We ran B2GP-PLYP-D3(BJ)//ωB97X-D3(BJ) on the gas-phase ion-pair formation e⁻ + B(OEt)3 → B(OEt)2⁺ + OEt⁻ + e⁻ (remark: not checked against measurements) and found that its thermochemical threshold at 0 K is 9.76 eV.

We ran ωB97M-V//ωB97X-D3(BJ) on the reaction V(NH2)4(g) + e⁻ → V(NH2)3⁻(g) + NH2(g) (remark: not checked against measurements) and found that its thermochemical threshold at 0 K is 2.65 eV.

When gas-phase dissociative attachment (e + SiH2(NH2)2 → NH2⁻ + SiH2(NH2)) is calculated with CCSD(T)//ωB97X-D3(BJ) (remark: not checked against measurements), the thermochemical threshold at 0 K is 3.84 eV.

We ran ωB97M-V//ωB97X-D3(BJ) on the gas-phase DI channel e⁻ + TiF(OH)3 → 2e⁻ + Ti(OH)3⁺ + F (remark: not checked against measurements) and found that its thermochemical threshold at 0 K is 13.11 eV.

When the gas-phase ion-pair formation e⁻ + RuMeCl → RuMe⁺ + Cl⁻ + e⁻ is calculated with r2SCAN-D4//ωB97X-D3(BJ) (remark: not checked against measurements; a ground state's spin is unsure), the thermochemical threshold at 0 K is 7.71 eV.

When the gas-phase DI channel e⁻ + TeH(NCO) → 2e⁻ + Te(NCO)⁺ + H is calculated with CCSD(T)//ωB97X-D3(BJ) (remark: not checked against measurements), the thermochemical threshold at 0 K is 11.32 eV.

We ran r2SCAN-D4//ωB97X-D3(BJ) on the gas-phase dissociative electron attachment e⁻ + MnI3 → MnI2⁻ + I (remark: not checked against measurements) and found that its thermochemical threshold at 0 K is -0.48 eV.

When gas-phase negative ion formation via e⁻ + TiCl2(OH)2 → TiCl(OH)2⁻ + Cl is calculated with r2SCAN-D4//ωB97X-D3(BJ) (remark: not checked against measurements; a ground state's spin is unsure), the thermochemical threshold at 0 K is 3.81 eV.

When the gas-phase dissociative electron attachment e⁻ + B(allyl)Cl2 → B(allyl)Cl + Cl⁻ is calculated with CCSD(T)//ωB97X-D3(BJ) (remark: not checked against measurements), the thermochemical threshold at 0 K is 1.08 eV.

We ran B2GP-PLYP-D3(BJ)//ωB97X-D3(BJ) on the gas-phase dissociative electron attachment e⁻ + ZrMeCl3 → ZrMeCl2 + Cl⁻ (remark: not checked against measurements) and found that its thermochemical threshold at 0 K is 1.66 eV.

We ran PBE0-D3(BJ)//ωB97X-D3(BJ) on the gas-phase dissociative electron attachment e⁻ + (SiMe2O)3 → C6H17O3Si3 (SMILES [CH2][Si]1(C)O[Si](C)(C)O[Si](C)(C)O1) + H⁻ (parent molecule: hexamethylcyclotrisiloxane) (remark: not checked against measurements) and found that its thermochemical threshold at 0 K is 3.63 eV.

We ran r2SCAN-D4//ωB97X-D3(BJ) on the gas-phase dissociative ionization e⁻ + SnCl3(NHMe) → SnCl3⁺ + NHMe + 2 e⁻ (remark: not checked against measurements) and found that its thermochemical threshold at 0 K is 11.22 eV.

We ran B2GP-PLYP-D3(BJ)//ωB97X-D3(BJ) on the gas-phase dissociative ionization e⁻ + Si(OMe)2 → Si(OMe) + OCH3⁺ (rearranged) + 2 e⁻ (remark: not checked against measurements) and found that its thermochemical threshold at 0 K is 11.95 eV.

When gas-phase negative ion formation via e⁻ + GeHCl → GeH⁻ + Cl is calculated with ωB97M-V//ωB97X-D3(BJ) (remark: not checked against measurements), the thermochemical threshold at 0 K is 2.97 eV.

When the gas-phase ion-pair formation e⁻ + Sn(OtBu) → Sn⁻ + OtBu⁺ (rearranged) + e⁻ is calculated with PBE0-D3(BJ)//ωB97X-D3(BJ) (remark: not checked against measurements), the thermochemical threshold at 0 K is 7.78 eV.

We ran PBE0-D3(BJ)//ωB97X-D3(BJ) on the gas-phase dissociative ionization e⁻ + SiF3(SMe) → SiF3 + SMe⁺ + 2 e⁻ (remark: not checked against measurements) and found that its thermochemical threshold at 0 K is 12.99 eV.